Simulation summary

HSE06 gives CaBr2 in R-3m (fixed SrBr2 cell) a calculated band gap of 5.24 eV. LDA predicts that MgIn2 in I4/mmm (uniaxial strain ε = +4.5% along [110]) has a calculated band gap of 0.00 eV. BLYP predicts that ordered Na0.8Li0.2I in R-3m ((11-20)-plane biaxial strain: -1%) has a calculated band gap of 4.00 eV. PBEsol+DMFT predicts that AuRhGeS4 in Imma has a calculated band gap of 0.71 eV. HSE06 predicts that BaZnSb2 in I4/mmm (on the lattice of BaZnBi2) has a calculated band gap of 0.00 eV. r2SCAN+rVV10 predicts that Pt2CoAl4 in P4/mmm has a calculated band gap of 0.00 eV. r2SCANh gives Pb2ZnS2Se in Cmc2_1 (fixed Cd2ZnS2Se cell) a calculated band gap of 1.57 eV. TM gives Ni2CoCuIn2 in P3m1 ((0001)-plane biaxial strain: +3%) a calculated band gap of 0.00 eV. PBEsol predicts that scheelite-type SmAsO4 (under biaxial strain of +1.6% in the (001) plane, other dimensions fixed) has a calculated band gap of 0.00 eV. OFR2 predicts that CuGaAs2Se6 in P-31c has a calculated band gap of 0.00 eV. QSGW gives SiCl4 in I-43m (at 2 GPa) a calculated band gap of 9.57 eV. r2SCANh gives AgIn2AsSe2 in I-4m2 a calculated band gap of 0.59 eV. PBEsol gives Y3Ni2MnAl3 in P-62m (under biaxial strain of -2.25% in the (0001) plane, other dimensions fixed) a calculated band gap of 0.00 eV. evGW0@r2SCAN gives TlNbF8 in Amm2 a calculated band gap of 4.46 eV. HSEsol predicts that ZnSnS in P3m1 has a calculated band gap of 0.00 eV. AM05 gives KZnF3 in Pm-3m (fixed KPdF3 cell) a calculated band gap of 3.34 eV. HSE06 gives CdVF6 in Fm-3m (spins antiparallel between neighbouring (001) planes) (remark: doubtful) a calculated band gap of 3.25 eV. r2SCANh predicts that orthorhombic-I ZrO2 in Pbca has a calculated band gap of 5.15 eV. Measurements on ZrO2 (phase not stated) find a band gap of 5.8 eV (gate oxide). HSE06+D3(BJ) gives CuAlTe2 in Pm a calculated band gap of 1.28 eV. In experiments on CuAlTe2 (I-42d), the band gap is 2.06 eV. PBEsol predicts that post-perovskite Fe2O3 in Cmcm (+1.2% biaxial strain in the (010) plane) has a calculated band gap of 0.00 eV. Experiment gives unstrained Fe2O3 (hematite, R-3c) a band gap of 2.2 eV. rVV10 gives ZrVS2Se2 in P-6m2 (fixed MoVS2Se2 cell) a calculated band gap of 0.00 eV. HSE06 gives ScPb in Pnma a calculated band gap of 0.00 eV. PBEsol gives Ba3SrGe2O6 in P-3m1 ((10-10)-plane biaxial strain: +1%) a calculated band gap of 2.23 eV. HSE06 predicts that PbSiGe2 in Amm2 (uniaxial strain ε = -0.8% along [100]) has a calculated band gap of 0.00 eV. PBEsol+SOC predicts that Co5Al6 in Immm has a calculated band gap of 0.00 eV. MS-B86bl predicts that Ta4Au in Fmmm ((001)-plane biaxial strain: -0.8%) has a calculated band gap of 0.00 eV. HSE06 predicts that AgLiWO4 in C2 (ordered variant in C2) has a calculated band gap of 1.10 eV. LDA predicts that Sc2NaInSe4 in P2/m has a calculated band gap of 0.00 eV. DD-PBE0 predicts that K2O in Pnma has a calculated band gap of 4.80 eV. HSE06+D3(BJ) predicts that C10H2Cl2O2S2 in P2_1/c (at 2 GPa) has a calculated band gap of 1.24 eV. HSE06@PBE predicts that W2Mo2SSe7 in P3m1 ((0001)-plane biaxial strain: +1.5%) has a calculated band gap of 0.76 eV. HSE06+D3 predicts that SeS in P1 (under biaxial strain of +3% in the (001) plane, other dimensions fixed) has a calculated band gap of 2.83 eV.